First-principles data

crystal  symmetry  functional  net spin moment [μB/atom]
GaI3 (gallium triiodide)  I222  r²SCAN+D4  0.00
Rb2OsTaO6  P63mc  r2SCAN  0.00